Computed values

mBJ run on NaScS2 (P3m1, trigonal) finished: mh* (harmonic average over directions) = 0.697 m_0
r2SCAN meta-GGA run on ordered Ga0.5Al0.25In0.25P0.25As0.75 (Pm, monoclinic), 3/3 superlattice finished: mh* (harmonic average over directions) = 0.196 m_0